C₈H₁₄O₆Se₂ in No. 2 was studied in r2SCAN+D3(BJ)-ATM (remark: doubtful), where its electron effective mass m* equals 1.62 m_0. Zr₆GaSi in No. 187 was studied in vdW-DF3-opt2 (remark: doubtful: it includes the strain energy of another functional's geometry), where its formation energy per atom equals -0.36 eV per atom. CsCdCoH₆ in No. 149 (at 3 GPa) was studied in DFT (r2SCAN), where its electron effective mass m* equals 1.07 m_0. Within LDA (VWN), LaZrP₂ in No. 166 is found to have an electronic density of states near the Fermi level (within about 0.2 eV) of 0.425 states/eV per atom and a mean carrier speed at the Fermi energy of 5.634 10⁵ m/s. In₃Al₄As₄Sb₃ in No. 160 was studied in DFT-PBEsol, where its formation energy per atom equals -0.19 eV per atom. Y6RuO12 in R-3 was studied in DFT (LDA), where its electronic density of states near the Fermi level (within about 0.4 eV) equals 0.249 states/eV per atom, its spin polarization around the Fermi energy equals 76.54 % and its largest local spin magnetic moment μ_spin equals 0.994 μB. Co₅AlCu in No. 107 (-0.8% biaxial strain in the (001) plane) was studied in DFT-PBEsol, where its perpendicular strain ε_⊥ along the (001) normal equals 1.276 %. Rb₂Ge₂Se₅ in No. 14 (on the lattice of K2Ge2Se5) was studied in hybrid DFT (HSE06), where its theoretical E_g^dir equals 3.017 eV.